Calculated properties

HSE06 (relaxed in HSE06) run on H_i in amorphous InGaZnO₄ generated with a cooling rate of 3 K/ps, 168-atom supercell, sample 2 (remark: a learned potential made the glass; not checked against measurements; the RPA puts such levels lower in energy) finished: transition level below conduction band (+1/-1, between each charge's most stable site, counting only the hydride at -1) = -0.91 eV, transition level below conduction band (+1/-1, between each charge's most stable site) = -0.69 eV